First-principles data

crystal & symmetry & theory & result \\
\hline
NiBi2SrSe5 & P2_1/m & PET-OMat, harmonic, on a structure that the potential relaxed and DFT didn't & lowest optical phonon at Γ (negative if imaginary) by a learned potential 3 cm⁻¹; highest phonon at Γ without the LO shift by a learned potential 243 cm⁻¹; lowest phonon among the waves that double the cell (negative if imaginary) by a learned potential 2 cm⁻¹; most imaginary phonon (negative, or 0 if there is none) by a learned potential 0 cm⁻¹; top of the phonon spectrum by a learned potential 243 cm⁻¹; mean phonon frequency by a learned potential 111 cm⁻¹ \\
Mg2S2O4 & C2/m & r2SCAN+rVV10 & energy above competing phases 92 meV/atom; cohesive energy 4.65 eV/atom \\
ZnAu(0001) & P31m & r2SCAN & surface energy 0.99 J/m² \\
BeFeMn2 & Imm2 & r2SCAN & bulk modulus 102 GPa \\